{"formula": "YInGeS4", "sg": "No. 4", "case": "substitutional Br impurity at the S site (Br_S) (site 1 of 4), 1 in every 16 substituted", "xc": "r²SCAN", "total spin magnetic moment of the cell [μ_B]": 1, "maximum site-projected spin moment [μ_B]": 0.218}
{"formula": "CoCu2Al8", "sg": "No. 12", "xc": "r²SCAN", "calculated band gap E_g [eV]": 0.00}
{"formula": "Hf3Pt2NiAl3 (10-10)", "sg": "No. 189", "case": "d_slab = 18.3 Å", "xc": "HSE06", "calculated band gap E_g [eV]": 0.00}
{"formula": "Ta2TiSi3C6", "sg": "P3m1", "xc": "M06-SX", "electronic DOS in a window of about ±0.4 eV centered on the Fermi energy [states/eV per atom]": 0.194}